Simulation summary

With DFT-PBE, we obtain for spherocobaltite (CoCO3) (remark: not the ground state) an enthalpy of formation of -1.12 eV/atom. Measurements on CoCO3 (R-3c) find a formation enthalpy of -716 kJ/mol (hexagonal).

Calculations on GeSi3C3Sn (Pm) with DFT-PBE yield an enthalpy of formation of 0.26 eV/atom.

With PET-OMat-S (machine-learned potential), we obtain for Pt3Pd (Pm-3m) an enthalpy of formation of -0.04 eV/atom.

Calculations on SnHfSi2O8 (Cm) with DFT-PBE yield an enthalpy of formation of -2.45 eV/atom.